Computed values

According to r²SCAN+rVV10 with HSE06 band edges, the Cu$_{2}$ZnGeTe$_{4}$ (001) (I-4)/BiOF (001) (P4/nmm) heterointerface (remark: this method missed its lab check) has a CBO (Cu$_{2}$ZnGeTe$_{4}$ − BiOF) of -0.75 eV.
According to r²SCAN+rVV10 with HSE06 band edges, I23 Bi12GeO20(110) on Pm-3m RbGeI3(110) (remark: this method missed its lab check) has a CBO (Bi$_{12}$GeO$_{20}$ − RbGeI$_{3}$) of 0.76 eV.
At the r²SCAN+rVV10 with HSE06 band edges level, C2221 Y3TaO7(110) on R-3m GeSb2Te4(0001) (remark: this method missed its lab check) shows a CBO (Y$_{3}$TaO$_{7}$ − GeSb$_{2}$Te$_{4}$) of 1.88 eV.
According to r²SCAN+rVV10 with HSE06 band edges, the BeAl$_{2}$O$_{4}$ (100) (Pnma)/Bi$_{2}$O$_{2}$Te (112) (I4/mmm) heterointerface has a CBO (BeAl$_{2}$O$_{4}$ − Bi$_{2}$O$_{2}$Te) of 5.24 eV.